According to ωB97M-V//ωB97X-D3(BJ), gaseous GeBrI2 (name: bromodiiodogermyl radical) has a change in the cation's energy on relaxing from the neutral's geometry of -0.87 eV and a change in the anion's energy on relaxing from the neutral's geometry of -0.80 eV.

According to PBE0-D3(BJ), the gas-phase reaction Zr(NMe2)3(OtBu) → Zr(NMe2)3(OH) + Me2C=CH2 has a magnitude of the transition state's imaginary frequency of 1524 cm-1, a C-H distance in the transition state (breaking bond) of 1.252 Å, a O-C distance in the transition state (breaking bond) of 2.178 Å and a O-H distance in the transition state (forming bond) of 1.432 Å.

According to transition-state theory on RPBE//r2SCAN+rVV10, the reaction C2H4(g) → C2H4* (addition to dangling bonds; one C atom bonds to each site) at the two atoms of one dimer (bare Si and bare Si) on otherwise H-covered Si(001)-2×1 (2.36 nm² cell) (remark: r2SCAN+rVV10 missed its lab check on barriers) has a log10 of the rate of crossing the barrier in s⁻¹ (from the gas at 1 Torr, per free site, 400 °C) of 1.5, a log10 of the rate of crossing the barrier in s⁻¹ (from the gas at 1 Torr, per free site, 600 °C) of 1.7, a log10 of the rate of crossing the barrier in s⁻¹ (from the gas at 1 Torr, per free site, 800 °C) of 1.8 and a log10 of the rate of crossing the barrier in s⁻¹ (from the gas at 1 Torr, per free site, 1000 °C) of 1.9.

At the r2SCAN with HSE06 band edges level, Mo on In's site in InAl7N8 in Cm (an ordered alloy) shows a zero phonon line (electron capture at charge +2) of 2.72 eV, a relaxation energy (electron capture at charge +2) of 0.67 eV, a mean phonon energy (electron capture at charge +2) of 93 meV, a lower bound on the Huang Rhys factor (electron capture at charge +2) of 7.2, a classical barrier to nonradiative capture (electron capture at charge +2) of 1.56 eV and an emission width at 300 K (electron capture at charge +2) of 0.60 eV.

According to DFT-r2SCAN, an O atom (bonded to 1 Ga and 2 Zn; 3.90 Å from the defect) at an O vacancy holding one H (charge +1; as H on metal; the missing O was bonded to 2 Ga and 1 Zn; nearest metals Ga at 1.8 Å, Zn at 2.3 Å, Ga at 2.3 Å, Zn at 3.1 Å and Ga at 3.1 Å) in amorphous multicomponent oxide with In, Ga and Zn cations in a mole ratio of 1:3:6 (remark: such values missed their lab check; a learned potential made the glass; the sign means little, as η is near 1) has a quadrupole coupling C_Q of ¹⁷O of -4.47 MHz and a field-gradient asymmetry η of 0.95.

At the PBEsol + Landauer transport level, C at the Σ11 (113)[1-10] STGB in fcc Ir (interstitial segregant, 8.16 atoms/nm² of boundary) (remark: the same calculation in r2SCAN missed its lab check on pure metals' clean boundaries) shows a specific resistance added to the clean boundary's of 0.379 fΩ m², a specific resistance of 0.661 fΩ m², a mean electron reflection probability of 57.5 % and a Landauer conductance per area of 0.8698 ×10¹⁵ S/m².

According to rev-vdW-DF2, Ta(NH2)I2 adsorbed on the N termination of epsilon-TaN(10-11) (remark: some starts fell apart, so it may be short-lived) has a shortest bond from adsorbate Ta to surface N of 2.15 Å, a shortest bond from adsorbate Ta to surface Ta of 2.75 Å, a shortest bond from adsorbate I to surface Ta of 2.91 Å, a shortest bond from adsorbate N to surface Ta of 2.19 Å, a longest Ta-I bond length within the adsorbate of 2.78 Å and a Ta-N bond length within the adsorbate of 2.19 Å.

At the RPBE level, a single W adatom on Ru(0001) under 3% of biaxial tension (remark: not checked against measurements) shows a hopping diffusion barrier in the easiest direction of 0.563 eV.

According to ωB97X-D3(BJ), gaseous BF3(SMe2)⁻ (doublet, in loosely held pieces, anion of: (dimethyl sulfide)trifluoroboron) has a Hirshfeld charge on the B atom of 0.15 e, a least positive Hirshfeld charge on one F atom of -0.27 e, a most positive Hirshfeld charge on one F atom of -0.25 e, a Hirshfeld spin population on the B atom of 0.00 and a Hirshfeld spin population on each F atom of 0.00.

At the LAK on r2SCAN geometries level, an O atom (bonded to 3 Ga; 2.20 Å from the defect) at interstitial H (charge +1; as a hydroxyl; nearest metals Ga at 2.5 Å, Ga at 2.6 Å, Ga at 2.6 Å, Ga at 3.2 Å and Ga at 3.3 Å) in non-crystalline Ga2O3 (remark: such values missed their lab check; a learned potential made the glass) shows a quadrupole coupling C_Q of ¹⁷O of 4.36 MHz.

At the r2SCAN with semicore states level, an O atom (bonded to 2 In and 1 Zn at 1.87 to 2.15 Å) in amorphous InGaZnO4 (cooled at 270 K/ps) (defect-free, quenched sample 5) (remark: such values missed their lab check; a learned potential made the glass) shows a quadrupole coupling C_Q of ¹⁷O of 2.68 MHz.

According to r2SCAN-D4/SMD//B3LYP-D4, aqueous-phase scission of the tantalum–oxygen bond in TaO(OH)2-OTaO(OH)2 (a molecular model for Ta2O5) by the Cl⁻ ion (3 additional explicit waters, etchant concentration 1 mol/L, via initial coordination of the entering group to the metal) (remark: this method missed its lab check; includes the metal's uptake of water; the metal may hold too few waters; forms with a further bridge, which can be much lower, were left out) has a Gibbs energy of the reactant complex relative to the separated reactants (25 °C) of -78.0 kJ/mol, a Gibbs energy of the first transition state relative to the separated reactants (Ta-Cl forms, 25 °C) of -45.1 kJ/mol, a Gibbs energy of the intermediate relative to the separated reactants (with the bond whole and a new group other than water on the metal, 25 °C) of -62.3 kJ/mol, a Gibbs energy of the second transition state relative to the separated reactants (Ta-O breaks, 25 °C) of -19.0 kJ/mol and a Gibbs energy of the product complex relative to the separated reactants (25 °C) of -31.7 kJ/mol.

According to optB88-vdW//r2SCAN+rVV10, H2O adsorbed on a full inhibitor layer of aniline (bound by aniline → C6H6N* + ½ H2; 5.4 per nm²) on bare Cu(111) (1.48 nm² cell) (remark: r2SCAN+rVV10 missed its lab check on layers' densities and losses; the reference surface relaxed to a lower form) has a molecular adsorption energy (negative if bound) of -0.03 eV.

According to r2SCAN-D4//ωB97X-D3(BJ), the gas-phase reaction Mo(MeCp)(CO)2(NO) + C6H5OH → Mo(OC6H5)(CO)2(NO) + MeCpH (second reactant: a molecular model of a phenolic hydroxyl; surface modeled: an oxidised carbon mask, or a resist; MeCpH: 1-methylcyclopentadiene) (remark: not checked against measurements; the saddle lies below the separated products) has an activation enthalpy at 298 K (from separated reactants, singlet path) of 92.3 kJ/mol.

At the DD-r2SCAN level, a P substitutional on O (P_O) in baddeleyite-type HfO2 (O site with Hf coordination number 3 and average bond distance 2.08 Å, supercell moment 0 μB for charge +3, 1 μB for charge +2, metastable atomic arrangement for charge +3) (remark: it has rearranged away from the named sites; one charge is never the lowest (negative U); the host also self-traps holes; such values missed their lab check) shows a vertical emission energy if radiative (hole capture at charge +2) of 1.25 eV and a vertical photoionization energy (hole release from charge +3) of 5.02 eV.

According to r2SCAN+rVV10 with HSE06 band edges, a Sn substitutional on S (Sn_S) in 2H-WS2 has a zero phonon line (electron capture at charge 0) of 0.91 eV, a relaxation energy (electron capture at charge 0) of 0.16 eV, a mean phonon energy (electron capture at charge 0) of 21 meV, a lower bound on the Huang Rhys factor (electron capture at charge 0) of 7.4, a classical barrier to nonradiative capture (electron capture at charge 0) of 0.91 eV and an emission width at 300 K (electron capture at charge 0) of 0.22 eV.

According to r2SCAN ΔSCF, an O atom (bonded to 3 Al at 1.78 to 1.91 Å; 3.7 Å into the amorphous Al2O3 from the electrode's outer plane) in a stack of amorphous Al2O3 between W(110) electrodes with 6.2 more O per nm² (remark: atoms' shifts narrowly missed their lab check; one small model of the interface; the stack has a lower, rebuilt form; the oxide's binding energies are probably too high) has a core-level O 1s binding energy (from the Fermi level, calibrated to one measured line) of 531.60 eV.

At the transition-state theory on r2SCAN+rVV10 level, the reaction [C2F3O2]* + Ru(tmm)(CO)3 → [C2F3O2]Ru(tmm)(CO)2* + CO (Ru(tmm)(CO)3 = tricarbonyl(trimethylenemethane)ruthenium) at a full inhibitor layer of CF3COOH (bound by CF3COOH + OH* → C2O2F3* + H2O; 3.4 per nm²) on a-SiO2 slab with 4.1 surface OH per nm² (cell footprint 1.45 nm², gas pressure set to 10 Pa) (remark: not checked against measurements; one patch of a glass that a learned potential made; the slab has a lower form; with estimated vibrations) shows a Arrhenius activation energy of desorption of the gaseous product (250 °C) of 0.31 eV, a log10 of the prefactor of desorption of the gaseous product in s⁻¹ (250 °C) of 15.1 and a log10 of the rate constant of desorption of the gaseous product in s⁻¹ (250 °C) of 12.1.

According to PBEsol on r2SCAN+rVV10 geometries, a freestanding ZrO2 membrane with (210) faces and 3 cation layers, derived from the antipolar orthorhombic Pbca polymorph (Miller indices referred to a 10.1 × 5.3 × 5.1 Å cell, clean surface) (remark: not checked against measurements) has an energy of the crystal that it was cut from relative to the bulk monoclinic (P21/c) phase of 41.0 meV per cation.

According to RPBE, a vacancy on the W sublattice (V_W) in W5Si3 (tungsten silicide) in I4/mcm (remark: the same calculation in r2SCAN missed its lab check on diffusion in compounds) has a migration barrier (in the basal plane) of 4.23 eV, an activation energy of diffusion, formation plus migration (in the basal plane, stoichiometric crystal at 300 °C) of 4.59 eV, a migration barrier (along c) of 2.72 eV and an activation energy of diffusion, formation plus migration (along c, stoichiometric crystal at 300 °C) of 3.08 eV.

According to DFT-HSE06, F-doped amorphous Ga-Zn-O (one F_O, Ga:Zn = 2:1) (at an O site originally bonded to Zn at 1.93 Å, Ga at 1.93 Å, Ga at 1.95 Å, Zn at 2.08 Å, Fermi level at the conduction band minimum, against ½F2 and ½O2) (remark: a learned potential made the glass; not checked against measurements; one site in one model; may include the glass's own relaxation) has a formation energy (charge +1) of -0.09 eV and a formation energy (charge -1) of 0.22 eV.

According to DD-PBE0, hydrogen interstitial (H_i) in a-In-Ga-Zn-O with In:Ga:Zn = 5:1:6 (remark: a learned potential made the glass; leaves out levels buried in the valence band) has a standard deviation over sites of the filled Kohn-Sham level of H (charge -1) of 0.14 eV.

At the TASK on r2SCAN geometries level, SiC (polytype 3C, space group F-43m, dopant P, Si-site dopant occupancy 3.7%, concentration 1.8×10²¹ cm⁻³) (periodic neutral impurities, r2SCAN lattice of the undoped host, spin-orbit coupling neglected) (remark: not checked against measurements) shows a Fermi level above the conduction band edge of 0.753 eV.

At the PBE0-D3(BJ)//ωB97X-D3(BJ) level, the gas-phase dissociative electron attachment e⁻ + Se(NH2)(NEtMe) → Se(NEtMe) + NH2⁻ (remark: not checked against measurements) shows a thermochemical threshold energy at 0 K of 1.59 eV.